Calculations on a V_Ru[0] center in MoRuN2 (P63/mmc, hexagonal) (32-atom supercell, elemental reference states) with rSCAN (remark: doubtful: it includes the strain energy of another functional's geometry) yield a formation energy of -2.71 eV. Calculations on the (100) surface of CaCoNiP2 (I-4m2) (5.7 Å film) with DFT (PBEsol) yield a magnetic moment of 0.00 μ_B/atom.